Calculated properties

Formula & Symmetry & Theory & Result \\
\hline
YIr6Ge4 & P-6m2, No. 187 & r²SCAN & electrons per atom (filled shells, Y 4d) 2.0; band centre from the Fermi level (filled shells, Y 4d) -3.21 eV; electrons per atom (filled shells, Ir 5d) 8.1; band centre from the Fermi level (filled shells, Ir 5d) -3.21 eV; electrons per atom (filled shells, Ge 4s) 1.3; band centre from the Fermi level (filled shells, Ge 4s) -10.04 eV \\
Mg2AgAu4Sn & R-3m, No. 166 & r²SCAN & electrons per atom (filled shells, Sn 5p) 3.3; band centre from the Fermi level (filled shells, Sn 5p) -4.01 eV \\
Pr2CoPtO6 & P2_1/c, No. 14 & r2SCAN+U & electrons per atom (filled shells, Pr 5d) 1.2; band centre from the valence band top (filled shells, Pr 5d) -3.62 eV; electrons per atom (filled shells, Co 3d) 7.2; band centre from the valence band top (filled shells, Co 3d) -2.93 eV; electrons per atom (filled shells, Pt 5d) 7.7; band centre from the valence band top (filled shells, Pt 5d) -3.75 eV \\
Sc6MoBi2 & P-62m, No. 189 & r²SCAN & electrons per atom (filled shells, Sc 3d) 1.8; band centre from the Fermi level (filled shells, Sc 3d) -1.41 eV; electrons per atom (filled shells, Mo 4d) 5.7; band centre from the Fermi level (filled shells, Mo 4d) -1.47 eV; electrons per atom (filled shells, Bi 6s) 1.7; band centre from the Fermi level (filled shells, Bi 6s) -11.45 eV \\
Sr3In2Sn9 & Immm, No. 71 & r²SCAN & electrons per atom (filled shells, Sn 5p) 2.7; band centre from the Fermi level (filled shells, Sn 5p) -2.99 eV \\
NiPdO & P4/mmm & r²SCAN & electrons per atom (filled shells, Ni 3d) 8.5; band centre from the Fermi level (filled shells, Ni 3d) -2.15 eV; electrons per atom (filled shells, Pd 4d) 9.2; band centre from the Fermi level (filled shells, Pd 4d) -2.34 eV; electrons per atom (filled shells, O 2p) 5.1; band centre from the Fermi level (filled shells, O 2p) -6.22 eV \\
BaPdIn3 & Cmcm, No. 63 & r²SCAN & electrons per atom (filled shells, In 5p) 2.2; band centre from the Fermi level (filled shells, In 5p) -2.42 eV \\
C10H9AuBrNS & P-1 & r2SCAN+rVV10 & electrons per atom (filled shells, C 2p) 2.8; band centre from the valence band top (filled shells, C 2p) -4.56 eV; electrons per atom (filled shells, S 3p) 3.7; band centre from the valence band top (filled shells, S 3p) -3.60 eV; electrons per atom (filled shells, Br 4p) 5.6; band centre from the valence band top (filled shells, Br 4p) -1.21 eV \\